Calculated properties

We ran RPBE on a (001)-oriented surface of Ni₃Sn₄ (space group C2/m, no. 12) and found that its adsorption energy of OH calculated with the RPBE functional is 0.13 eV, its Ead of Cl using RPBE is -0.74 eV and its energy of adsorption of Cl minus that of OH using the Hammer–Hansen–Nørskov revised PBE (RPBE) functional is -0.863 eV.
When a (111)-oriented surface of MgIr₂B₂ (space group Fddd, no. 70) is calculated with RPBE, the adsorption energy of OH calculated with the RPBE functional is -0.69 eV, the adsorption energy of OOH calculated with the RPBE functional is 2.88 eV and the DFT-RPBE adsorption energy of OH relative to that of OOH is -3.571 eV.
When the (001) surface of ZnNiGeO4 (space group P4122) (slab: large) is calculated with RPBE, the adsorption energy of OH calculated with the RPBE functional is 0.48 eV.
We ran RPBE on a (100)-oriented surface of Ni₂Zn₃Ge (space group Fd3̄m, no. 227) and found that its adsorption energy of OH calculated with the RPBE functional is -0.28 eV, its Ead of Cl using RPBE is -1.00 eV and its energy of adsorption of Cl minus that of OH using the Hammer–Hansen–Nørskov revised PBE (RPBE) functional is -0.717 eV.
We ran RPBE on a (001)-oriented surface of stannite-type Cu₂ZnSnSe₄ (remark: relaxed again to a volume 9% larger than its try's) and found that its adsorption energy of OH calculated with the RPBE functional is 1.52 eV, its adsorption energy of OOH calculated with the RPBE functional is 4.50 eV and its DFT-RPBE adsorption energy of OH relative to that of OOH is -2.974 eV.
When La₂Zn₁₇ (space group R3̄m, no. 166) is calculated with RPBE (remark: −0.94 eV on another face), the adsorption energy of OH calculated with the RPBE functional is -0.72 eV.
We ran RPBE on the (001) surface of Ca3Ag3In8 (space group Immm) and found that its adsorption energy of OH calculated with the RPBE functional is -1.29 eV, its adsorption energy of CO calculated with the RPBE functional is -0.65 eV and its DFT-RPBE adsorption energy of OH relative to that of CO is -0.64 eV.
We ran RPBE on the (111) surface of Ba2CoMoO6 (space group Fm-3m) (slab: large) and found that its adsorption energy of OH calculated with the RPBE functional is -0.372 eV.
When a (001)-oriented surface of SrCoSi (space group P4/nmm, no. 129) is calculated with RPBE, the adsorption energy of OH calculated with the RPBE functional is -1.44 eV, the Ead of Cl using RPBE is -2.63 eV and the energy of adsorption of Cl minus that of OH using the Hammer–Hansen–Nørskov revised PBE (RPBE) functional is -1.186 eV.
We ran RPBE on a (21̄1̄3)-oriented surface of Mg₈Au₆Al (space group R3̄, no. 148) and found that its adsorption energy of OH calculated with the RPBE functional is -0.77 eV.
When a (110)-oriented surface of NdIr₂Zn₉ (space group I4₁/amd, no. 141) is calculated with RPBE, the adsorption energy of OH calculated with the RPBE functional is -0.86 eV, the Ead of Cl using RPBE is -1.63 eV and the energy of adsorption of Cl minus that of OH using the Hammer–Hansen–Nørskov revised PBE (RPBE) functional is -0.764 eV.
When a (011̄1)-oriented surface of Ir₃Si₂ (space group P3̄m1, no. 164) is calculated with RPBE, the adsorption energy of OH calculated with the RPBE functional is -1.02 eV, the adsorption energy of OOH calculated with the RPBE functional is 2.58 eV and the DFT-RPBE adsorption energy of OH relative to that of OOH is -3.607 eV.